DFT results

## CaGeTe2 [No. 227]
r2SCAN+rVV10 results
m*_DOS,e: 1.98 m_0
minimum directional electron effective mass: 0.44 m_0
maximum directional electron effective mass: 0.44 m_0
vertical energy gap from the conduction band edge to the next band up: 0.23 eV
DOS effective mass m_d* for holes: 5.22 m_0
hole effective mass in the lightest direction: 0.82 m_0

## Na4CuAuSb2 [No. 12]
r2SCAN+rVV10 results
m*_DOS,e: 0.46 m_0
minimum directional electron effective mass: 0.23 m_0
maximum directional electron effective mass: 0.60 m_0
vertical energy gap from the conduction band edge to the next band up: 0.05 eV
DOS effective mass m_d* for holes: 0.88 m_0
hole effective mass in the lightest direction: 0.20 m_0

## Tl2InI3 [No. 65]
r2SCAN+rVV10 results
m*_DOS,e: 0.41 m_0
minimum directional electron effective mass: 0.26 m_0
maximum directional electron effective mass: 0.60 m_0
vertical energy gap from the conduction band edge to the next band up: 0.50 eV
DOS effective mass m_d* for holes: 0.78 m_0
hole effective mass in the lightest direction: 0.25 m_0

## TlSeH [No. 87]
r2SCAN meta-GGA results
m*_DOS,e: 0.48 m_0
minimum directional electron effective mass: 0.27 m_0
maximum directional electron effective mass: 0.34 m_0
vertical energy gap from the conduction band edge to the next band up: 0.00 eV
DOS effective mass m_d* for holes: 0.36 m_0
hole effective mass in the lightest direction: 0.21 m_0

## GST225 (Ge2Sb2Te5) [No. 156]
r2SCAN+D4 results
m*_DOS,e: 2.07 m_0
smallest vertical gap to the next band up among states near the conduction band edge: 0.00 eV
minimum directional electron effective mass: 0.20 m_0
maximum directional electron effective mass: 3.45 m_0
vertical energy gap from the conduction band edge to the next band up: 0.15 eV
DOS effective mass m_d* for holes: 1.24 m_0

## NbTe4I [No. 2]
r2SCAN+D4 results
m*_DOS,e: 2.61 m_0
smallest vertical gap to the next band up among states near the conduction band edge: 0.72 eV
minimum directional electron effective mass: 0.39 m_0
maximum directional electron effective mass: 3.32 m_0
vertical energy gap from the conduction band edge to the next band up: 0.97 eV
DOS effective mass m_d* for holes: 2.26 m_0

## BaMgSi [Pnma]
r2SCAN+rVV10 results
m*_DOS,e: 0.91 m_0
minimum directional electron effective mass: 0.43 m_0
maximum directional electron effective mass: 0.80 m_0
vertical energy gap from the conduction band edge to the next band up: 0.38 eV
DOS effective mass m_d* for holes: 1.78 m_0
hole effective mass in the lightest direction: 0.32 m_0

## Ba3SeS2 [P-3m1]
r2SCAN meta-GGA results
m*_DOS,e: 1.08 m_0
minimum directional electron effective mass: 0.44 m_0
maximum directional electron effective mass: 0.45 m_0
vertical energy gap from the conduction band edge to the next band up: 2.00 eV
DOS effective mass m_d* for holes: 2.15 m_0
hole effective mass in the lightest direction: 1.10 m_0

## BiSbCl2 [No. 12]
r2SCAN+rVV10 results
m*_DOS,e: 0.46 m_0
minimum directional electron effective mass: 0.21 m_0
maximum directional electron effective mass: 1.83 m_0
vertical energy gap from the conduction band edge to the next band up: 0.16 eV
DOS effective mass m_d* for holes: 0.69 m_0
hole effective mass in the lightest direction: 0.26 m_0

## post-perovskite CaPtO3
r2SCAN meta-GGA results
m*_DOS,e: 3.863 m_0
minimum directional electron effective mass: 0.767 m_0
maximum directional electron effective mass: 6.413 m_0
vertical energy gap from the conduction band edge to the next band up: 0.05 eV
DOS effective mass m_d* for holes: 7.544 m_0
hole effective mass in the lightest direction: 1.017 m_0

## LuBeAlC2 [No. 156]
r2SCAN+rVV10 results
m*_DOS,e: 1.95 m_0
minimum directional electron effective mass: 0.27 m_0
maximum directional electron effective mass: 4.93 m_0
vertical energy gap from the conduction band edge to the next band up: 4.63 eV
DOS effective mass m_d* for holes: 1.11 m_0
hole effective mass in the lightest direction: 0.51 m_0

## Tl4SrSe3 [I4/mcm]
r2SCAN+rVV10 results
m*_DOS,e: 0.36 m_0
minimum directional electron effective mass: 0.14 m_0
maximum directional electron effective mass: 0.26 m_0
vertical energy gap from the conduction band edge to the next band up: 0.88 eV
DOS effective mass m_d* for holes: 0.23 m_0
hole effective mass in the lightest direction: 0.12 m_0